HSE06 on r²SCAN geometries predicts that an O atom (bonded to 1 In and 2 Ga; 3.15 Å from the defect) at an O vacancy (charge 0; the missing O was bonded to 2 Ga and 1 Zn; nearest metals Ga at 1.6 Å, Ga at 1.6 Å, Zn at 2.0 Å, Zn at 3.8 Å and In at 3.8 Å) in amorphous-phase InGaZnO4 (remark: such values missed their lab check; a learned potential made the glass) has a ¹⁷O quadrupole coupling constant (C_Q) of 5.85 MHz.